Relaxed structures from a DFT study of CH3NHCH2 adsorbed on Co/Si-terminated CoSi2(110)

They can include metastable forms and reference structures, such as a clean host or a free molecule. Learned potentials proposed many of the starting structures, and made any amorphous part.

A slab (C2Co30H6NSi60), relaxed in rev-vdW-DF2 with the first 54 atoms held:
99
Lattice="11.3475 0 0 -3.7825 10.6985 0 0 0 25" pbc="T T F"
Co 0 0 6
Si 6.935 0.446 6
Si 9.456 1.337 6
Co 5.043 1.783 6
Si 0.63 2.229 6
Si 3.152 3.12 6
Co -1.261 3.566 6
Si 5.674 4.012 6
Si 8.195 4.904 6
Co 3.783 5.349 6
Si -0.63 5.795 6
Si 1.891 6.687 6
Co -2.522 7.132 6
Si 4.413 7.578 6
Si 6.935 8.47 6
Co 2.522 8.915 6
Si -1.891 9.361 6
Si 0.63 10.253 6
Si 1.261 0.446 7.891
Co 8.195 0.892 7.891
Si 3.783 1.337 7.891
Si 6.304 2.229 7.891
Co 1.891 2.675 7.891
Si 8.826 3.12 7.891
Si 0 4.012 7.891
Co 6.935 4.458 7.891
Si 2.522 4.904 7.891
Si 5.043 5.795 7.891
Co 0.63 6.241 7.891
Si 7.565 6.687 7.891
Si -1.261 7.578 7.891
Co 5.674 8.024 7.891
Si 1.261 8.47 7.891
Si 3.782 9.361 7.891
Co -0.63 9.807 7.891
Si 6.304 10.253 7.891
Co 0 0 9.783
Si 6.935 0.446 9.783
Si 9.456 1.337 9.783
Co 5.043 1.783 9.783
Si 0.63 2.229 9.783
Si 3.152 3.12 9.783
Co -1.261 3.566 9.783
Si 5.674 4.012 9.783
Si 8.195 4.904 9.783
Co 3.783 5.349 9.783
Si -0.63 5.795 9.783
Si 1.891 6.687 9.783
Co -2.522 7.132 9.783
Si 4.413 7.578 9.783
Si 6.935 8.47 9.783
Co 2.522 8.915 9.783
Si -1.891 9.361 9.783
Si 0.63 10.253 9.783
Co 8.223 0.906 11.607
Co 6.917 4.454 11.643
Si 5.074 5.807 11.623
Co 5.652 8.029 11.618
Co -0.643 9.786 11.598
Si 6.284 10.242 11.648
Si 1.265 0.431 11.694
Si 3.794 1.298 11.715
Si 6.33 2.221 11.679
Si 8.828 3.126 11.678
Si 0.015 4.041 11.682
Si 2.531 4.909 11.711
Co 0.65 6.27 11.669
Si 7.557 6.693 11.694
Si -1.286 7.563 11.714
Si 1.264 8.51 11.704
Si 3.768 9.393 11.692
Co 1.908 2.671 11.774
Co 5.178 1.597 13.533
Si 0.512 2.14 13.507
Si 3.352 3.164 13.525
Co 10.067 3.576 13.516
Si 8.172 4.899 13.531
Co 3.903 5.456 13.464
Si -0.659 5.784 13.519
Si 1.994 6.801 13.501
Si -1.874 9.355 13.545
Co 7.511 10.564 13.47
Si 7.203 0.525 13.64
Si 9.483 1.313 13.605
Si 5.708 3.915 13.605
Co 8.779 7.128 13.583
Si 4.376 7.717 13.586
Si 6.825 8.373 13.587
Co 2.475 9.121 13.577
Si 0.422 10.202 13.618
H 1.943 1.108 15.163
N 1.467 2.027 15.247
C 2.504 3.09 15.264
H 1.991 4.05 15.441
H 3.228 2.914 16.076
H -0.098 1.154 16.373
C 0.592 2.005 16.447
H 0.014 2.938 16.472
H 1.208 1.917 17.353

A slab (C2Co30H6NSi60), relaxed in rev-vdW-DF2 with the first 54 atoms held:
99
Lattice="11.3475 0 0 -3.7825 10.6985 0 0 0 25" pbc="T T F"
Co 0 0 6
Si 6.935 0.446 6
Si 9.456 1.337 6
Co 5.043 1.783 6
Si 0.63 2.229 6
Si 3.152 3.12 6
Co -1.261 3.566 6
Si 5.674 4.012 6
Si 8.195 4.904 6
Co 3.783 5.349 6
Si -0.63 5.795 6
Si 1.891 6.687 6
Co -2.522 7.132 6
Si 4.413 7.578 6
Si 6.935 8.47 6
Co 2.522 8.915 6
Si -1.891 9.361 6
Si 0.63 10.253 6
Si 1.261 0.446 7.891
Co 8.195 0.892 7.891
Si 3.783 1.337 7.891
Si 6.304 2.229 7.891
Co 1.891 2.675 7.891
Si 8.826 3.12 7.891
Si 0 4.012 7.891
Co 6.935 4.458 7.891
Si 2.522 4.904 7.891
Si 5.043 5.795 7.891
Co 0.63 6.241 7.891
Si 7.565 6.687 7.891
Si -1.261 7.578 7.891
Co 5.674 8.024 7.891
Si 1.261 8.47 7.891
Si 3.782 9.361 7.891
Co -0.63 9.807 7.891
Si 6.304 10.253 7.891
Co 0 0 9.783
Si 6.935 0.446 9.783
Si 9.456 1.337 9.783
Co 5.043 1.783 9.783
Si 0.63 2.229 9.783
Si 3.152 3.12 9.783
Co -1.261 3.566 9.783
Si 5.674 4.012 9.783
Si 8.195 4.904 9.783
Co 3.783 5.349 9.783
Si -0.63 5.795 9.783
Si 1.891 6.687 9.783
Co -2.522 7.132 9.783
Si 4.413 7.578 9.783
Si 6.935 8.47 9.783
Co 2.522 8.915 9.783
Si -1.891 9.361 9.783
Si 0.63 10.253 9.783
Co 8.158 0.908 11.617
Co 1.896 2.666 11.6
Co 6.955 4.465 11.611
Co 5.682 8.016 11.622
Si 1.233 0.465 11.694
Si 6.261 2.255 11.739
Si 8.839 3.118 11.701
Si -0.005 3.985 11.701
Si 2.543 4.893 11.694
Si 5.049 5.782 11.69
Co 0.637 6.222 11.659
Si 7.579 6.687 11.692
Si -1.251 7.573 11.677
Si 1.272 8.447 11.682
Si 3.798 9.369 11.661
Si 6.28 10.266 11.68
Si 3.827 1.376 11.782
Co -0.606 9.835 11.751
Si -2.041 9.32 13.418
Si 6.949 0.474 13.548
Si 3.01 3.127 13.544
Si -0.651 5.775 13.511
Si 1.963 6.693 13.521
Si 4.436 7.534 13.535
Co 2.577 8.917 13.502
Co 11.282 0.022 13.553
Si 9.349 1.315 13.572
Si 0.682 2.239 13.569
Co 10.094 3.526 13.569
Si 5.825 4.111 13.577
Si 8.195 4.873 13.56
Co 3.828 5.285 13.572
Co 8.823 7.117 13.554
Si 6.888 8.46 13.553
Si 0.709 10.252 13.595
Co 5.04 1.973 13.712
H 2.886 0.442 15.346
C 3.934 0.107 15.384
N 4.774 1.308 15.64
H 5.712 0.992 15.913
H 0.253 10.038 16.173
H 3.277 2.576 16.412
C 4.26 2.187 16.709
H 4.948 3.033 16.84
H 4.161 1.633 17.658

A slab (C2Co30H6NSi60), relaxed in rev-vdW-DF2 with the first 54 atoms held:
99
Lattice="11.3475 0 0 -3.7825 10.6985 0 0 0 25" pbc="T T F"
Co 0 0 6
Si 6.935 0.446 6
Si 9.456 1.337 6
Co 5.043 1.783 6
Si 0.63 2.229 6
Si 3.152 3.12 6
Co -1.261 3.566 6
Si 5.674 4.012 6
Si 8.195 4.904 6
Co 3.783 5.349 6
Si -0.63 5.795 6
Si 1.891 6.687 6
Co -2.522 7.132 6
Si 4.413 7.578 6
Si 6.935 8.47 6
Co 2.522 8.915 6
Si -1.891 9.361 6
Si 0.63 10.253 6
Si 1.261 0.446 7.891
Co 8.195 0.892 7.891
Si 3.783 1.337 7.891
Si 6.304 2.229 7.891
Co 1.891 2.675 7.891
Si 8.826 3.12 7.891
Si 0 4.012 7.891
Co 6.935 4.458 7.891
Si 2.522 4.904 7.891
Si 5.043 5.795 7.891
Co 0.63 6.241 7.891
Si 7.565 6.687 7.891
Si -1.261 7.578 7.891
Co 5.674 8.024 7.891
Si 1.261 8.47 7.891
Si 3.782 9.361 7.891
Co -0.63 9.807 7.891
Si 6.304 10.253 7.891
Co 0 0 9.783
Si 6.935 0.446 9.783
Si 9.456 1.337 9.783
Co 5.043 1.783 9.783
Si 0.63 2.229 9.783
Si 3.152 3.12 9.783
Co -1.261 3.566 9.783
Si 5.674 4.012 9.783
Si 8.195 4.904 9.783
Co 3.783 5.349 9.783
Si -0.63 5.795 9.783
Si 1.891 6.687 9.783
Co -2.522 7.132 9.783
Si 4.413 7.578 9.783
Si 6.935 8.47 9.783
Co 2.522 8.915 9.783
Si -1.891 9.361 9.783
Si 0.63 10.253 9.783
Co 8.158 0.908 11.618
Co 1.896 2.665 11.6
Co 6.955 4.464 11.611
Co 5.682 8.016 11.623
Si 1.233 0.464 11.694
Si 6.261 2.254 11.74
Si 8.839 3.118 11.701
Si -0.004 3.985 11.701
Si 2.543 4.893 11.694
Si 5.049 5.782 11.69
Co 0.637 6.222 11.658
Si 7.579 6.686 11.692
Si -1.251 7.573 11.677
Si 1.272 8.447 11.682
Si 3.799 9.368 11.661
Si 6.28 10.266 11.68
Si 3.827 1.376 11.782
Co -0.605 9.835 11.75
Si -2.04 9.32 13.419
Si 6.948 0.473 13.548
Si 3.01 3.127 13.544
Si -0.65 5.776 13.511
Si 1.962 6.692 13.521
Si 4.436 7.534 13.536
Co 2.577 8.916 13.501
Co 11.282 0.021 13.553
Si 9.351 1.315 13.571
Si 0.683 2.239 13.57
Co 10.094 3.527 13.569
Si 5.826 4.111 13.578
Si 8.195 4.873 13.56
Co 3.828 5.285 13.572
Co 8.824 7.116 13.554
Si 6.888 8.459 13.554
Si 0.709 10.251 13.595
Co 5.04 1.973 13.712
H 2.886 0.445 15.344
C 3.934 0.108 15.383
N 4.774 1.309 15.64
H 5.711 0.993 15.916
H 0.251 10.039 16.173
H 3.279 2.584 16.402
C 4.257 2.188 16.707
H 4.949 3.029 16.847
H 4.146 1.632 17.653

A slab (C2Co30H6NSi60), relaxed in rev-vdW-DF2 with the first 54 atoms held:
99
Lattice="11.3475 0 0 -3.7825 10.6985 0 0 0 25" pbc="T T F"
Co 0 0 6
Si 6.935 0.446 6
Si 9.456 1.337 6
Co 5.043 1.783 6
Si 0.63 2.229 6
Si 3.152 3.12 6
Co -1.261 3.566 6
Si 5.674 4.012 6
Si 8.195 4.904 6
Co 3.783 5.349 6
Si -0.63 5.795 6
Si 1.891 6.687 6
Co -2.522 7.132 6
Si 4.413 7.578 6
Si 6.935 8.47 6
Co 2.522 8.915 6
Si -1.891 9.361 6
Si 0.63 10.253 6
Si 1.261 0.446 7.891
Co 8.195 0.892 7.891
Si 3.783 1.337 7.891
Si 6.304 2.229 7.891
Co 1.891 2.675 7.891
Si 8.826 3.12 7.891
Si 0 4.012 7.891
Co 6.935 4.458 7.891
Si 2.522 4.904 7.891
Si 5.043 5.795 7.891
Co 0.63 6.241 7.891
Si 7.565 6.687 7.891
Si -1.261 7.578 7.891
Co 5.674 8.024 7.891
Si 1.261 8.47 7.891
Si 3.782 9.361 7.891
Co -0.63 9.807 7.891
Si 6.304 10.253 7.891
Co 0 0 9.783
Si 6.935 0.446 9.783
Si 9.456 1.337 9.783
Co 5.043 1.783 9.783
Si 0.63 2.229 9.783
Si 3.152 3.12 9.783
Co -1.261 3.566 9.783
Si 5.674 4.012 9.783
Si 8.195 4.904 9.783
Co 3.783 5.349 9.783
Si -0.63 5.795 9.783
Si 1.891 6.687 9.783
Co -2.522 7.132 9.783
Si 4.413 7.578 9.783
Si 6.935 8.47 9.783
Co 2.522 8.915 9.783
Si -1.891 9.361 9.783
Si 0.63 10.253 9.783
Co 8.189 0.9 11.6
Co 1.927 2.658 11.62
Co 0.622 6.249 11.625
Co -0.65 9.8 11.614
Si 1.247 0.446 11.701
Si 3.824 1.311 11.733
Si 8.852 3.1 11.693
Si 0.023 4 11.679
Si 2.505 4.897 11.66
Si 5.033 5.818 11.682
Si 7.554 6.694 11.677
Si -1.275 7.579 11.691
Co 5.668 8.042 11.654
Si 1.257 8.483 11.691
Si 3.761 9.37 11.694
Si 6.307 10.279 11.701
Si 6.26 2.191 11.786
Co 6.908 4.429 11.752
Si 8.344 4.949 13.412
Si 7.079 0.431 13.542
Si 3.156 3.09 13.536
Co 3.726 5.35 13.499
Si 1.872 6.731 13.535
Si 4.35 7.574 13.523
Si 6.946 8.487 13.515
Co -0.009 0.038 13.569
Si 9.399 1.329 13.574
Si 0.726 2.249 13.564
Co -1.199 3.547 13.552
Si 5.593 4.012 13.604
Si -0.588 5.806 13.553
Co -2.519 7.151 13.554
Co 2.478 8.976 13.573
Si -1.893 9.393 13.559
Si 0.486 10.16 13.576
Co 5.036 1.611 13.712
H 7.251 3.27 15.386
C 6.17 3.475 15.395
N 5.451 2.186 15.644
H 6.128 1.501 15.995
H 5.957 4.22 16.18
H 3.628 3.036 16.289
C 4.358 2.292 16.632
H 3.854 1.32 16.718
H 4.753 2.6 17.615

A slab (C2Co30H6NSi60), relaxed in rev-vdW-DF2 with the first 54 atoms held:
99
Lattice="11.3475 0 0 -3.7825 10.6985 0 0 0 25" pbc="T T F"
Co 0 0 6
Si 6.935 0.446 6
Si 9.456 1.337 6
Co 5.043 1.783 6
Si 0.63 2.229 6
Si 3.152 3.12 6
Co -1.261 3.566 6
Si 5.674 4.012 6
Si 8.195 4.904 6
Co 3.783 5.349 6
Si -0.63 5.795 6
Si 1.891 6.687 6
Co -2.522 7.132 6
Si 4.413 7.578 6
Si 6.935 8.47 6
Co 2.522 8.915 6
Si -1.891 9.361 6
Si 0.63 10.253 6
Si 1.261 0.446 7.891
Co 8.195 0.892 7.891
Si 3.783 1.337 7.891
Si 6.304 2.229 7.891
Co 1.891 2.675 7.891
Si 8.826 3.12 7.891
Si 0 4.012 7.891
Co 6.935 4.458 7.891
Si 2.522 4.904 7.891
Si 5.043 5.795 7.891
Co 0.63 6.241 7.891
Si 7.565 6.687 7.891
Si -1.261 7.578 7.891
Co 5.674 8.024 7.891
Si 1.261 8.47 7.891
Si 3.782 9.361 7.891
Co -0.63 9.807 7.891
Si 6.304 10.253 7.891
Co 0 0 9.783
Si 6.935 0.446 9.783
Si 9.456 1.337 9.783
Co 5.043 1.783 9.783
Si 0.63 2.229 9.783
Si 3.152 3.12 9.783
Co -1.261 3.566 9.783
Si 5.674 4.012 9.783
Si 8.195 4.904 9.783
Co 3.783 5.349 9.783
Si -0.63 5.795 9.783
Si 1.891 6.687 9.783
Co -2.522 7.132 9.783
Si 4.413 7.578 9.783
Si 6.935 8.47 9.783
Co 2.522 8.915 9.783
Si -1.891 9.361 9.783
Si 0.63 10.253 9.783
Co 8.214 0.894 11.597
Co 1.927 2.668 11.629
Si 0.048 4.022 11.636
Si 2.484 4.897 11.62
Co 0.62 6.267 11.639
Co -0.657 9.799 11.595
Si 1.246 0.445 11.7
Si 3.783 1.308 11.682
Si 6.321 2.196 11.714
Si 8.852 3.111 11.704
Si 5.028 5.793 11.714
Si 7.533 6.693 11.68
Si -1.277 7.575 11.685
Co 5.643 8.032 11.669
Si 1.244 8.506 11.691
Si 3.757 9.393 11.704
Si 6.317 10.258 11.708
Co 6.923 4.441 11.772
Si 9.447 1.334 13.546
Co 5.069 1.543 13.531
Co -1.081 3.511 13.482
Si 5.49 3.918 13.526
Si 8.359 4.895 13.496
Co 3.612 5.354 13.464
Co -2.521 7.136 13.518
Si 4.258 7.605 13.5
Si 6.95 8.464 13.535
Co -0.001 0.021 13.573
Si 7.139 0.546 13.626
Si 0.8 2.204 13.598
Si 3.19 3.008 13.627
Si -0.612 5.778 13.584
Si 1.832 6.827 13.569
Co 2.427 9.11 13.573
Si -1.908 9.368 13.556
Si 0.368 10.139 13.646
H 7.876 3.182 15.139
N 7.683 4.198 15.23
C 6.21 4.392 15.258
H 6.019 5.463 15.433
H 5.757 3.806 16.074
H 9.455 4.464 16.358
C 8.388 4.714 16.431
H 8.276 5.806 16.457
H 7.953 4.268 17.337
